First-principles data

* InLiO (space group P4/mmm, #123): WC density of states within about 0.2 eV of the Fermi level 0.152 states/eV per atom
* Cs3CuO (space group P63/mmc), +1% uniaxial strain along [1-100]: DFT-PBEsol (remark: doubtful) mean transverse strain -0.244 %